Computed values

single Co adatom on 1 ML pseudomorphic Ni/Cu(100)
functional: transition-state theory on r2SCAN+rVV10 with PBEsol's prefactor
remark: not checked against measurements; the added element's arrangement is assumed; the prefactor is assumed, and may be tenfold off
rate per path of the adatom exchange mechanism with a surface-layer atom at 25 °C: 0.20 s⁻¹
rate per path of the adatom exchange mechanism with a surface-layer atom at 100 °C: 96 s⁻¹
rate per path of the adatom exchange mechanism with a surface-layer atom at 250 °C: 110000 s⁻¹
rate per path of the adatom exchange mechanism with a surface-layer atom at 400 °C: 5.4e+06 s⁻¹